Compound & Symmetry & Theory & Strongest infrared line [cm-1] & Strongest infrared line's intensity [km/mol] & Total infrared intensity [km/mol] & Highest polar longitudinal frequency [cm-1] \\
\hline
In₂O₇P₂ & P2₁/c & DFT-r2SCAN & 1161 & 1353 & 7918 & 1254 \\
AlBiCl₄Te & I4̄ & r2SCAN+rVV10 and r2SCAN & 511 & 480 & 1839 & 529 \\
Co(BF4)F & C2/c & r2SCAN+U and HSE06 & 1022 & 792 & 2749 & 1150 \\
K2AuSb & Cmcm & r2SCAN+rVV10 and r2SCAN & 157 & 72.1 & 336 & 191 \\
AgP₂ & P2₁/c & DFT-r2SCAN & 434 & 35.7 & 133 & 452 \\
CdK₂N₁₂ & C2/m & DFT-r2SCAN & 2179 & 5481 & 7623 & 2258 \\
In2SeS2 & I41md & r2SCAN+rVV10 and r2SCAN & 244 & 405 & 1124 & 332 \\
AuNa₂Sb & Cmcm & r2SCAN+rVV10 and r2SCAN & 146 & 159 & 595 & 211 \\
In₈O₈Pt & Fm3̄m & DFT-r2SCAN & 346 & 12467 & 13385 & 570 \\
O₁₀TeV₂Zn₃ & P2₁/c & DFT-r2SCAN & 669 & 1574 & 13403 & 1049 \\
MnP2O6 & C2/c & r2SCAN+U and HSE06 & 994 & 1286 & 6501 & 1360 \\
raspite (O₄PbW) & - & DFT-r2SCAN & 567 & 1151 & 6104 & 902 \\
pyrochlore Er₂O₇V₂ & - & r2SCAN+U and HSE06 & 362 & 5896 & 18824 & 743 \\
CaCuF₆Mg & P3̄1c & r2SCAN and HSE06 & 387 & 937 & 2249 & 558 \\
Al₂MgSe₂Te₂ & P1 & r2SCAN+rVV10 and r2SCAN & 286 & 367 & 2254 & 379 \\
AsInOSr & P6₃mc & DFT-r2SCAN & 272 & 713 & 1935 & 558 \\
O₅Ta₂ & Cm & DFT-r2SCAN & 342 & 1082 & 10919 & 954 \\
H₃KLi₂O₃ & P2₁/m & r2SCAN+rVV10 and r2SCAN & 3553 & 830 & 3933 & 3746 \\
In2Te2Se & I41md & r2SCAN+rVV10 and r2SCAN & 223 & 197 & 644 & 234 \\
O₇SeTe₂ & Pmn2₁ & r2SCAN+rVV10 and r2SCAN & 624 & 1825 & 9242 & 933 \\
Ni(VO)₂(PO₄)₂·4H₂O & I4/m & r2SCAN+U and HSE06 & 3518 & 8645 & 25061 & 3604 \\
scheelite-type O₄VY & - & DFT-r2SCAN & 749 & 3279 & 6437 & 920 \\
BaAg2SiSe3S & P1 & r2SCAN+rVV10 and r2SCAN & 496 & 516 & 1870 & 517 \\
F₆Ge₂Sn & C2/c & r2SCAN+rVV10 and r2SCAN & 330 & 557 & 3111 & 580 \\
Cd₂CuO₈P₂ & P1̄ & r2SCAN and HSE06 & 968 & 1931 & 7803 & 1141 \\
Ca2TaWO6 & P21/c & r2SCAN+U and HSE06 & 554 & 1658 & 11268 & 717 \\
C₁₂H₁₄CuN₄O₅ & C2 & r2SCAN+rVV10 and HSE06 & 3359 & 3178 & 16119 & 3589 \\
C₁₂H₁₂F₄O₈Zn & P1̄ & r2SCAN+rVV10 and r2SCAN & 2994 & 5187 & 18793 & 3194 \\
N₆Sc₅Y & C2/m & DFT-r2SCAN & 234 & 6730 & 28222 & 647 \\
F₆NiSrZn & P3̄1c & r2SCAN+U and HSE06 & 347 & 952 & 1847 & 488 \\
Ag₅Cl₂PS₄ & Amm2 & DFT-r2SCAN & 480 & 768 & 2439 & 525 \\
VSbO4 & Pnna & DFT-r2SCAN & 572 & 1640 & 9269 & 896 \\